Compound & Space group & Theory & Real part of the dielectric constant at a wavelength of 633 nm & Imaginary relative permittivity (2nk) at 633 nm \\
\hline
hexagonal Hf$_{4}$ZnSnN$_{2}$ & P$\bar{6}$m2 & r2SCAN meta-GGA & -2.6 & 18 \\
orthorhombic MnRu$_{3}$Ga$_{2}$ & Cmmm & r2SCAN meta-GGA & 1.4 & 16 \\
monoclinic La$_{2}$Pd$_{2}$Zn$_{3}$ & C2/m & r2SCAN meta-GGA & -4.5 & 18 \\
WRu4Ga3 & R-3m & r2SCAN meta-GGA & 22 & 22 \\
Ca6AgGa5 & Cmmm & r2SCAN meta-GGA & -8.8 & 11 \\
C15 NaPt$_{2}$ & Fd$\bar{3}$m & r2SCAN meta-GGA & -21 & 27 \\
trigonal CoIrSb$_{2}$ & P$\bar{3}$m1 & r2SCAN meta-GGA & -2.7 & 15 \\
rhombohedral Y$_{4}$Mg$_{3}$Al & R$\bar{3}$m & r2SCAN meta-GGA & 0.55 & 18 \\
cubic AuSn & Fm$\bar{3}$m & r2SCAN meta-GGA & -26 & 28 \\
tetragonal RuPd$_{2}$Pt & P4mm & r2SCAN meta-GGA & -26 & 28 \\
monoclinic Ca$_{3}$Ir$_{4}$In$_{7}$ & C2/m & r2SCAN meta-GGA & -6.1 & 17 \\
monoclinic TaNi$_{6}$Cu$_{5}$ & P2/m & r2SCAN meta-GGA & -12 & 26 \\
Pd5Au2Sn & I4/mmm & r2SCAN meta-GGA & -11 & 20 \\
Ba2RhPtGe & P4/nmm & r2SCAN meta-GGA & 5.5 & 10 \\
orthorhombic LaY$_{3}$P$_{4}$ & Cmmm & r2SCAN meta-GGA & 8.1 & 9.5 \\
trigonal Rh$_{2}$Pt & P$\bar{3}$m1 & r2SCAN meta-GGA & -32 & 30 \\
orthorhombic CuZn$_{2}$ & Cmcm & r2SCAN meta-GGA & -10 & 6.3 \\
SmCo₃B₂ (samarium cobalt boride) & P6/mmm, hexagonal & r2SCAN meta-GGA & 0.77 & 22 \\
Ti8AgZn3 & P4/mmm & r2SCAN meta-GGA & 0.60 & 33 \\
ScRuIrGa & Pmmm & r2SCAN meta-GGA & 8.5 & 15 \\
CoNi & P-3m1 & r2SCAN meta-GGA & -14 & 30 \\
monoclinic AgSb$_{2}$Se$_{4}$ & C2/m & r2SCAN+rVV10 & 20 & 8.0 \\
Hf2Rh3Pt3 & Pmmm & r2SCAN meta-GGA & 9.4 & 19 \\
tetragonal MgCrB$_{4}$ & I$\bar{4}$m2 & r2SCAN meta-GGA & 7.2 & 13 \\